Simulation summary

We ran r2SCAN meta-GGA on trigonal TaGeC$_2$ (space group P3m1) (P3m1 atomic arrangement with 38% mixed pairs) and found that its theoretical band gap is 0.00 eV.

We ran DFT-LDA on cubic RuCoNi$_2$ (space group F$\bar{4}$3m) and found that its theoretical band gap is 0.00 eV.

We ran DFT-LDA on SrFe2TiO6 (space group P4/mmm) (remark: doubtful) and found that its theoretical band gap is 0.00 eV.

When monoclinic Sc$_3$YGa$_2$N$_6$ (space group Cm) is calculated with DFT (PBEsol), the mean distance from the Ga site to its 4 nearest neighbours is 2.004 Å.

When orthorhombic TiTaCu$_2$ (space group Pmm2) is calculated with DFT (PBE), the volume is 15.1 Å³ per atom.

When cubic AgAl$_5$Se$_8$ (space group F$\bar{4}$3m) ((001) plane strained biaxially by -4.5%) is calculated with DFT (PBE) (remark: doubtful), the hole mass (harmonic mean over directions) is 0.662 m_e.

When trigonal ordered Sn$_{0.125}$Si$_{0.875}$C (space group P3m1) (uniaxial [0001] strain of -3%) is calculated with GFN1-xTB (tight binding), the volume is 11.3 Å³ per atom.

When hcp elemental magnesium ((11$\bar{2}$0) plane strained biaxially by -3.6%) is calculated with MACE-MPA-0 (machine-learned potential) (remark: without LO-TO splitting), the top optical phonon is 251 cm⁻¹. Experimentally, unstrained Mg (hcp, P63/mmc) has a highest zone-centre phonon of 7.23 THz (290 K, Γ3+ mode, from force-constant fit to measured phonon data).

We ran DFT (PBE) on rhombohedral Y$_2$Sc$_2$Al$_3$N$_7$ (space group R$\bar{3}$m) ((0001) biaxial strain, ε$_∥$ = +3.6%, ε$_⊥$ = 0) and found that its mean distance to the nearest neighbour is 2.260 Å, its shortest distance from Sc to its first shell of neighbours is 2.294 Å and its longest distance from Sc to its first shell of neighbours is 2.305 Å.

We ran PBE+D3(BJ) on hexagonal ordered In$_{0.5}$Ga$_{0.5}$Te (space group P$\bar{6}$m2) (remark: without LO-TO splitting) and found that its top optical phonon is 271 cm⁻¹.

We ran GLLB-SC on monoclinic ordered K$_{0.5}$Na$_{0.5}$HTe (space group Pm) (remark: doubtful) and found that its mean electron mass is 0.81 electron masses.

When Tl2ZnSiS4 (space group C2/m) is calculated with DFT (PBE), the volume is 23.7 Å³ per atom.